First-principles data

crystal  case  functional  remark  result
amorphous SiO2 with 4.1 OH per nm²  reaction O-[C3H9Si]* + HfCp(OMe)3 → O-Hf(C5H5)(OMe)2* + [C3H9Si]OMe (HfCp(OMe)3 = (cyclopentadienyl)trimethoxohafnium) at a full inhibitor layer of (dimethylamino)trimethylsilane (bound by SiMe3(NMe2) + H* → SiC3H9* + C2H7N; 2.8 per nm²), less one molecule per cell,, 1.45 nm² cell, gas at 10 Pa  transition-state theory on rev-vdW-DF2//r²SCAN+rVV10  not checked against measurements; an unconfirmed saddle; one patch of a glass that a learned potential made; the separated products may be too high; the slab has a lower form; with estimated vibrations  log10 of the net rate per site in s⁻¹, ignoring competing reactions (150 °C) -21.2; log10 of the net rate per site in s⁻¹, ignoring competing reactions (250 °C) -18.2; log10 of the net rate per site in s⁻¹, ignoring competing reactions (350 °C) -16.1
clean tungsten (110) surface  reaction HfCp(NMe2)3 → C11H22HfN3* + H* (by C-H scission; HfCp(NMe2)3 = (cyclopentadienyl)tris(dimethylamido)hafnium) at a full inhibitor layer of pyridine (bound by pyridine → C5H4N* + ½ H2; 4.7 per nm²), 1.48 nm² cell, gas at 10 Pa  transition-state theory on rev-vdW-DF2//r²SCAN+rVV10  not checked against measurements; a product has no bond to the surface, and might desorb; assumes that the H is carried off; with estimated vibrations  log10 of the net rate per site in s⁻¹, ignoring competing reactions (150 °C) -34.9; log10 of the net rate per site in s⁻¹, ignoring competing reactions (250 °C) -29.6; log10 of the net rate per site in s⁻¹, ignoring competing reactions (350 °C) -26.0
OH-terminated amorphous Al₂O₃ (7.2 OH nm⁻²)  reaction nPrCOOH → C4H7O2* + H* (by O-H scission; nPrCOOH = butanoic acid), 1.11 nm² cell, gas at 10 Pa  transition-state theory on rev-vdW-DF2//r²SCAN+rVV10  this method missed its lab check on sticking probabilities; one patch of a glass that a learned potential made; the product can fall back, so it assumes a further step that takes 1 s; the slab has a lower form; with estimated vibrations  log10 of the net rate per site in s⁻¹, ignoring competing reactions (150 °C) -1.2; log10 of the net rate per site in s⁻¹, ignoring competing reactions (250 °C) -2.5; log10 of the net rate per site in s⁻¹, ignoring competing reactions (350 °C) -4.4; log10 of the net rate per site in s⁻¹, ignoring competing reactions (450 °C) -5.8
NH₂/NH-terminated amorphous Si₃N₄ (4.3 NH₂/nm², 4.3 NH/nm²)  reaction [CHO2]* + MoCl5 → Cl* + [CHO2]MoCl4 at a full inhibitor layer of HCOOH (bound by HCOOH + NH2* → CHO2* + NH3; 4.3 per nm²), 1.16 nm² cell, gas at 10 Pa  transition-state theory on rev-vdW-DF2//r²SCAN+rVV10  not checked against measurements; its edge-sharing tetrahedra may be unusually reactive; one patch of a glass that a learned potential made; the slab has a lower form; with estimated vibrations  log10 of the net rate per site in s⁻¹, ignoring competing reactions (250 °C) -12.5; log10 of the net rate per site in s⁻¹, ignoring competing reactions (400 °C) -9.9; log10 of the net rate per site in s⁻¹, ignoring competing reactions (550 °C) -8.2
clean ruthenium (0001) surface  reaction [C2H5O]* + HfCp(NMe2)3 → NMe2* + [C2H5O]Hf(C5H5)(NMe2)2 (HfCp(NMe2)3 = (cyclopentadienyl)tris(dimethylamido)hafnium) at a full inhibitor layer of ethanol (bound by EtOH → C2H5O* + ½ H2; 5.7 per nm²), less one molecule per cell,, 1.57 nm² cell, gas at 10 Pa  transition-state theory on rev-vdW-DF2//r²SCAN+rVV10  not checked against measurements; from a constrained structure, not a true saddle; the products lie above the transition state; the separated products may be too high; with estimated vibrations  log10 of the net rate per site in s⁻¹, ignoring competing reactions (150 °C) -11.8; log10 of the net rate per site in s⁻¹, ignoring competing reactions (250 °C) -10.9; log10 of the net rate per site in s⁻¹, ignoring competing reactions (350 °C) -10.2
amorphous HfO2 with 6.7 OH per nm²  reaction SiPh(OMe)3 → SiPh(OMe)2* + OMe* (SiPh(OMe)3 = trimethoxy(phenyl)silane), 1.19 nm² cell, gas at 10 Pa  transition-state theory on rev-vdW-DF2//r²SCAN+rVV10  this method missed its lab check on sticking probabilities; a lower path may exist; a proton moves first, over the path's highest saddle; includes a surface proton's move; one patch of a glass that a learned potential made; other bonds change too; the product can fall back, so it assumes a further step that takes 1 s  log10 of the net rate per site in s⁻¹, ignoring competing reactions (150 °C) -1.5; log10 of the net rate per site in s⁻¹, ignoring competing reactions (250 °C) -4.4; log10 of the net rate per site in s⁻¹, ignoring competing reactions (350 °C) -6.4; log10 of the net rate per site in s⁻¹, ignoring competing reactions (450 °C) -7.8